Computed values

[transition-state theory on HSE06-D3(BJ)//r²SCAN+rVV10] amorphous Si3N4 film surface with NH2 and NH site densities of 4.3 and 4.3 nm⁻², respectively, reaction [C8H17O3P]H* + HfCl4 → [C8H17O3P]HfCl3* + HCl at a full inhibitor layer of octylphosphonic acid (bound by OctPO3H2 + NH2* → PC8H18O3* + NH3; 4.3 per nm²), 1.16 nm² supercell, gas pressure 10 Pa (remark: not checked against measurements; from a constrained structure, not a true saddle; its edge-sharing tetrahedra may be unusually reactive; one patch of a glass that a learned potential made; the slab has a lower form; the top may be a constrained point on the way into the layer; with estimated vibrations): Arrhenius activation energy at 250 °C, relative to the adsorbed state = 1.48 eV, base-10 logarithm of the unimolecular rate constant from the adsorbed state in s⁻¹ at 250 °C = -3.1, log10 of the reactive sticking coefficient at 250 °C = -16.0
[transition-state theory on r²SCAN+rVV10] a-HfO2 with a surface OH coverage of 6.7 per nm², reaction O-H* + SiCl4 → O-SiCl3* + HCl, 1.19 nm² supercell, gas pressure 10 Pa (remark: this method missed its lab check on sticking probabilities; a lower path may exist; an adduct forms first, over the path's highest saddle; one patch of a glass that a learned potential made; the saddle may be that of another motion): Arrhenius activation energy at 250 °C, relative to the adsorbed state = 0.76 eV, log10 of the pre-exponential factor for the reaction from the adsorbed state in s⁻¹ at 250 °C = 14.3, base-10 logarithm of the unimolecular rate constant from the adsorbed state in s⁻¹ at 250 °C = 6.9, log10 of the reverse rate constant in s⁻¹ at 250 °C = 6.2, log10 of the reactive sticking coefficient at 250 °C = -3.2
[transition-state theory on rev-vdW-DF2//r²SCAN+rVV10] clean Cu(111), reaction AlHMe2 → AlMe2* + H* (AlHMe2 = hydridodimethylaluminium) at a full inhibitor layer of butanethiol (bound by BuSH → C4H9S* + ½ H2; 6.1 per nm²), less one molecule per cell,, 1.48 nm² supercell, gas pressure 10 Pa (remark: not checked against measurements; with estimated vibrations): Arrhenius activation energy at 250 °C, relative to the adsorbed state = 0.29 eV, base-10 logarithm of the unimolecular rate constant from the adsorbed state in s⁻¹ at 250 °C = 10.5, log10 of the reverse rate constant in s⁻¹ at 250 °C = 9.9, log10 of the reactive sticking coefficient at 250 °C = 0.0
[transition-state theory on optB88-vdW//r²SCAN+rVV10] bare Rh(111), reaction MoCl5 → MoCl4* + Cl* at a full inhibitor layer of (dimethylamino)trimethylsilane (bound by SiMe3(NMe2) → SiC5H14N* + ½ H2; 2.0 per nm²), less one molecule per cell,, 0.99 nm² cell, gas at 10 Pa (remark: not checked against measurements; its electronic state is in doubt; r2SCAN+rVV10's magnetism here may be an artefact; with estimated vibrations): Arrhenius activation energy at 400 °C, relative to the adsorbed state = 0.08 eV, base-10 logarithm of the unimolecular rate constant from the adsorbed state in s⁻¹ at 400 °C = 12.6, log10 of the reverse rate constant in s⁻¹ at 400 °C = 5.7, log10 of the reactive sticking coefficient at 400 °C = 0.0
[transition-state theory on ωB97M-V//r²SCAN+rVV10] a-SiO2 with a surface OH coverage of 4.1 per nm², reaction Mo(CO)6 → Mo(CO)5* + CO at a full inhibitor layer of (dimethylamino)dimethyl(octyl)silane (bound by SiMe2(nOct)(NMe2) + H* → SiC10H23* + C2H7N; 2.8 per nm²), less one molecule per cell,, 1.45 nm² supercell, gas pressure 10 Pa (remark: not checked against measurements; one patch of a glass that a learned potential made; the reference layer relaxed to a lower form; the slab has a lower form; with estimated vibrations): Arrhenius activation energy at 250 °C, relative to the adsorbed state = 1.47 eV, base-10 logarithm of the unimolecular rate constant from the adsorbed state in s⁻¹ at 250 °C = -2.3, log10 of the reverse rate constant in s⁻¹ at 250 °C = 4.8, kB T² d ln k_des/dT for the gaseous product at 250 °C = 0.08 eV, base-10 logarithm of the product desorption rate constant in s⁻¹ at 250 °C = 12.7, log10 of the reactive sticking coefficient at 250 °C = -14.2
[transition-state theory on r²SCAN+rVV10] bare TiN(100), reaction MoCl5 → MoCl4* + Cl* at a full inhibitor layer of benzaldehyde (bound by benzaldehyde → benzaldehyde*; 2.2 per nm²), less one molecule per cell,, 1.78 nm² cell, gas at 10 Pa (remark: not checked against measurements; an unconfirmed saddle; other bonds change too; the inhibitors move aside, over an unknown barrier; with estimated vibrations): Arrhenius activation energy at 400 °C, relative to the adsorbed state = 0.82 eV, log10 of the pre-exponential factor for the reaction from the adsorbed state in s⁻¹ at 400 °C = 13.2, base-10 logarithm of the unimolecular rate constant from the adsorbed state in s⁻¹ at 400 °C = 7.1, log10 of the site-normalized forward reaction rate in s⁻¹ at 400 °C, treating the reaction as irreversible = 4.1
[transition-state theory on r²SCAN+rVV10] clean Ru(10-10), reaction [C6H5N]H* + Hf(NMe2)4 → [C6H5N]Hf(NMe2)3* + HNMe2 (Hf(NMe2)4 = tetrakis(dimethylamido)hafnium) at a full inhibitor layer of aniline (bound by aniline → C6H6N* + ½ H2; 3.3 per nm²), 0.92 nm² supercell, gas pressure 10 Pa (remark: not checked against measurements; crowded by its periodic images; r2SCAN+rVV10's magnetism here may be an artefact; with estimated vibrations): Arrhenius activation energy at 250 °C, relative to the adsorbed state = 1.44 eV, log10 of the pre-exponential factor for the reaction from the adsorbed state in s⁻¹ at 250 °C = 8.4, base-10 logarithm of the unimolecular rate constant from the adsorbed state in s⁻¹ at 250 °C = -5.5
[transition-state theory on HSE06-D3(BJ)//r²SCAN+rVV10] amorphous Al2O3 with 7.2 OH per nm², reaction O-H* + MoO2(acac)2 → O-MoO2(acac)* + Hacac (MoO2(acac)2 = bis(acetylacetonato)dioxomolybdenum) at a full inhibitor layer of (dimethylamino)trimethylsilane (bound by SiMe3(NMe2) + H* → SiC3H9* + C2H7N; 2.7 per nm²), 1.11 nm² cell, gas at 10 Pa (remark: not checked against measurements; from a constrained structure, not a true saddle; one patch of a glass that a learned potential made; the slab has a lower form; the true top may be higher; with estimated vibrations): Arrhenius activation energy at 250 °C, relative to the adsorbed state = 1.62 eV, base-10 logarithm of the unimolecular rate constant from the adsorbed state in s⁻¹ at 250 °C = -5.5, log10 of the reverse rate constant in s⁻¹ at 250 °C = -1.4, log10 of the reactive sticking coefficient at 250 °C = -15.5
[transition-state theory on optB88-vdW//r²SCAN+rVV10] bare W(110), reaction WF6 → WF5* + F* at a full inhibitor layer of acetic acid (bound by AcOH → C2H3O2* + ½ H2; 7.4 per nm²), 1.48 nm² cell, gas at 10 Pa (remark: not checked against measurements; from a constrained structure, not a true saddle; the adsorbed precursor is ionized, so this holds only at about one per cell; the inhibitors move aside, over an unknown barrier; the top may be a constrained point on the way into the layer; with estimated vibrations): Arrhenius activation energy at 400 °C, relative to the adsorbed state = 3.09 eV, base-10 logarithm of the unimolecular rate constant from the adsorbed state in s⁻¹ at 400 °C = -11.8, log10 of the site-normalized forward reaction rate in s⁻¹ at 400 °C, treating the reaction as irreversible = -16.5
[transition-state theory on optB88-vdW//r²SCAN+rVV10] clean Co(0001), reaction Ru(EtCp)(NC4H4) → C11H12NRu* + H* (by C-H scission; Ru(EtCp)(NC4H4) = (ethylcyclopentadienyl)(pyrrolyl)ruthenium), 0.84 nm² supercell, gas pressure 10 Pa (remark: r2SCAN+rVV10 missed its lab check on sticking probabilities; a higher saddle may lie on the way; crowded by its periodic images; the adsorbed molecule has a nearly broken bond): Arrhenius activation energy at 250 °C, relative to the adsorbed state = 1.19 eV, base-10 logarithm of the unimolecular rate constant from the adsorbed state in s⁻¹ at 250 °C = 1.5
[transition-state theory on r²SCAN+rVV10] wurtzite CoO(0001) with 5.7 bridging OH per nm² (a model of native cobalt oxide), reaction O-H* + RuCpEt(CO)2 → O-RuEt(CO)2* + CpH (RuCpEt(CO)2 = dicarbonyl(cyclopentadienyl)(ethyl)ruthenium), 1.40 nm² supercell, gas pressure 10 Pa (remark: this method missed its lab check on sticking probabilities): Arrhenius activation energy at 250 °C, relative to the adsorbed state = 1.21 eV, log10 of the pre-exponential factor for the reaction from the adsorbed state in s⁻¹ at 250 °C = 11.9, base-10 logarithm of the unimolecular rate constant from the adsorbed state in s⁻¹ at 250 °C = 0.2, log10 of the reverse rate constant in s⁻¹ at 250 °C = 7.0, log10 of the reactive sticking coefficient at 250 °C = -10.1
[transition-state theory on rev-vdW-DF2//r²SCAN+rVV10] bare cubic TaN(100), distorted, reaction HfCl4 → HfCl3* + Cl* at a full inhibitor layer of (dimethylamino)trimethylsilane (bound by SiMe3(NMe2) → SiC5H14N* + ½ H2; 1.9 per nm²), less one molecule per cell,, 1.54 nm² supercell, gas pressure 10 Pa (remark: not checked against measurements; its electronic state is in doubt; the ideal slab's distortion is peculiar to this cell; with estimated vibrations): Arrhenius activation energy at 250 °C, relative to the adsorbed state = 0.63 eV, base-10 logarithm of the unimolecular rate constant from the adsorbed state in s⁻¹ at 250 °C = 7.1, log10 of the reverse rate constant in s⁻¹ at 250 °C = 7.0, log10 of the site-normalized forward reaction rate in s⁻¹ at 250 °C, treating the reaction as irreversible = 4.1